crystal & symmetry & case & theory & density of states within about 0.4 eV of the Fermi level [states/eV per atom] \\
\hline
rock-salt LuS & Fm-3m & Cl substituting for S, 25% Cl & HSE06 & 0.357 \\